ordered Ge<sub>0.5</sub>Si<sub>0.5</sub>O<sub>2</sub> [Cmmm], (001) biaxial strain, ε<sub>∥</sub> = +1.5%, ε<sub>⊥</sub> = 0
functional: rigid-ion Morse (force field)
strain energy: 7.267 meV/atom
average of the two in-plane principal stresses (tension taken as positive): 8.322 GPa

ScInN2 [P4/mmm], +0.5% uniaxial strain along [110]
functional: PET-MAD-S 1.6 (machine-learned potential)
strain energy: 0.232 meV/atom
uniaxial stress (tension positive): 1.266 GPa

AlSiGeTaO<sub>8</sub> [I-4m2], +0.5% biaxial strain parallel to (001)
functional: DFT-LDA
strain energy: 0.587 meV/atom
average of the two in-plane principal stresses (tension taken as positive): 2.259 GPa

MoSe<sub>2</sub>, isolated sheet, strained +1.5% along both in-plane axes
functional: r²SCAN
strain energy: 6.007 meV/atom
mean normal membrane stress (tension positive): 2.070 N/m

ordered Si<sub>2.5</sub>Ge<sub>0.5</sub>N<sub>4</sub> [Pm], uniaxially strained by +1.5% along [100]
functional: PET-MAD-S 1.6 (machine-learned potential)
strain energy: 2.016 meV/atom
uniaxial stress (tension positive): 4.097 GPa

CdIn2Se4 [I-42m], +2.4% biaxial strain in the (001) plane
functional: GGA-PBEsol
strain energy: 4.770 meV/atom
average of the two in-plane principal stresses (tension taken as positive): 1.138 GPa

Pb<sub>2</sub>GeSe<sub>3</sub> [P-3m1], +0.5% biaxial strain parallel to (10-10)
functional: GGA-PBEsol
strain energy: 0.350 meV/atom
average of the two in-plane principal stresses (tension taken as positive): 0.482 GPa

L12 PdCu<sub>3</sub>, (111) biaxial strain, ε<sub>∥</sub> = +2%, ε<sub>⊥</sub> = 0
functional: PET-OMAD-S (machine-learned potential)
strain energy: 11.20 meV/atom
average of the two in-plane principal stresses (tension taken as positive): 6.805 GPa

Ba<sub>2</sub>TiSnO<sub>6</sub> [P4/mmm], +3% biaxial strain parallel to (001)
functional: PET-OMat-S (machine-learned potential)
strain energy: 20.11 meV/atom
average of the two in-plane principal stresses (tension taken as positive): 7.288 GPa

ordered Ge<sub>0.75</sub>Si<sub>0.25</sub>O<sub>2</sub> [R-3], +2.4% biaxial strain parallel to (0001)
functional: rigid-ion Morse (force field)
strain energy: 15.10 meV/atom
average of the two in-plane principal stresses (tension taken as positive): 11.12 GPa

Cu3Au-type MnNi<sub>3</sub>, uniaxially strained by +1% along [111]
functional: MEAM (force field)
strain energy: 0.825 meV/atom
uniaxial stress (tension positive): 2.337 GPa

rutile FeF<sub>2</sub>, shear strain of +1.12% between the [110] and [001] directions
functional: HSE
remark: doubtful: it includes the strain energy of another functional's geometry
strain energy: 0.210 meV/atom

Li4NiPdAs4 [C2/m], +1% biaxial strain in the (001) plane
functional: PET-OMAD-S (machine-learned potential)
strain energy: 1.323 meV/atom
average of the two in-plane principal stresses (tension taken as positive): 1.218 GPa

SiS2-type BeI<sub>2</sub>, uniaxially strained by -0.8% along [001]
functional: MACE-MPA-0+D3(BJ) (machine-learned potential)
strain energy: 0.171 meV/atom
uniaxial stress (tension positive): -0.231 GPa

cubic BaZrO3 [Pm-3m], +2% biaxial strain in the (111) plane, other dimensions held
functional: MACE-MPA-0 (machine-learned potential)
strain energy: 12.77 meV/atom
average of the two in-plane principal stresses (tension taken as positive): 6.326 GPa

cinnabar-phase CdTe, -0.75% biaxial strain parallel to (0001)
functional: GGA-PBE
strain energy: 0.686 meV/atom
average of the two in-plane principal stresses (tension taken as positive): -0.404 GPa

MgCu<sub>2</sub>VO<sub>4</sub> [P-6m2], -1.5% biaxial strain parallel to (0001)
functional: GGA-PBE
strain energy: 4.644 meV/atom

rock-salt LaSb [Fm-3m], +1% biaxial strain parallel to (001)
functional: PET-OMat-S (machine-learned potential)
strain energy: 2.731 meV/atom
average of the two in-plane principal stresses (tension taken as positive): 1.207 GPa

MoWS4 [P-6m2], +2% biaxial strain in the (0001) plane, other dimensions held
functional: PET-MAD-S 1.6+D3(BJ) (machine-learned potential)
strain energy: 13.71 meV/atom
average of the two in-plane principal stresses (tension taken as positive): 5.856 GPa

ordered RuGe<sub>0.25</sub>Si<sub>0.75</sub> [R3], (0001) biaxial strain, ε<sub>∥</sub> = -4.5%, ε<sub>⊥</sub> = 0
functional: PET-OMat-S (machine-learned potential)
strain energy: 88.84 meV/atom
average of the two in-plane principal stresses (tension taken as positive): -26.34 GPa

YSc4InN6 [Cm], +1% biaxial strain in the (100) plane
functional: r²SCAN
strain energy: 2.558 meV/atom
average of the two in-plane principal stresses (tension taken as positive): 3.587 GPa

GeSi7 [R3m], -3% uniaxial strain along [0001]
functional: GGA-PBEsol
strain energy: 10.12 meV/atom
uniaxial stress (tension positive): -5.270 GPa

PrOCl [P4/nmm], -3% biaxial strain in the (001) plane
functional: SevenNet-0 (machine-learned potential)
strain energy: 13.10 meV/atom
average of the two in-plane principal stresses (tension taken as positive): -3.661 GPa

ordered Si<sub>0.5</sub>Sn<sub>0.5</sub> [R3m], (0001) biaxial strain, ε<sub>∥</sub> = -1.5%, ε<sub>⊥</sub> = 0
functional: GFN1-xTB (tight binding)
strain energy: 4.848 meV/atom
average of the two in-plane principal stresses (tension taken as positive): -1.956 GPa